Calculated properties

SiN adsorbed on Si-terminated tetragonal MoSi2(112) / optB88-vdW//rev-vdW-DF2 (remark: the same calculation in rev-vdW-DF2 missed its lab check; the surface itself rearranges) / formation energy relative to NH3(g), SiH4(g) and H2(g) -0.35 eV
a-Al2O3-coated a-In3GaZn2O8, model's only O atom bonded to two Al and two Zn in the amorphous Al2O3 in a stack / PBEsol on HSE06 geometries (remark: atoms' shifts narrowly missed their lab check; one small model of the interface; includes this model's interface dipole) / initial-state ΔEB(O 1s) relative to the mean EB inside amorphous In3GaZn2O8 0.23 eV
amorphous Al2O3 with 7.2 OH per nm², reaction O-H* + SnCl4 → O-SnCl3* + HCl, 1.11 nm² cell, gas at 10 Pa / transition-state theory on ωB97M-V//r2SCAN+rVV10 (remark: r2SCAN+rVV10 missed its lab check on sticking probabilities; one patch of a glass that a learned potential made; other bonds change too; the products lie above the transition state; the slab has a lower form) / Arrhenius activation energy referenced to the adsorbed state at 250 °C 0.62 eV / lg(k/s⁻¹) for the reaction starting from the adsorbed state, 250 °C 5.5 / log10 of the reactive sticking coefficient at 250 °C 0.0
zinc blende Al0.83Sc0.17N with La on 4.17% of the cation sites, stress-free, one quasi-random Al38Sc8La2N48 cell / r2SCAN+rVV10 / Al effective coordination number 4.0 / mean bond length around Al 1.908 Å / Sc effective coordination number 4.0 / mean bond length around Sc 2.068 Å / La effective coordination number 4.0 / mean bond length around La 2.299 Å